With r2SCAN+rVV10, we obtain for C26H34Br4Ru2 in P-1, #2 a centre of gravity of the occupied Br 4p states with respect to the top of the valence band of -1.95 eV.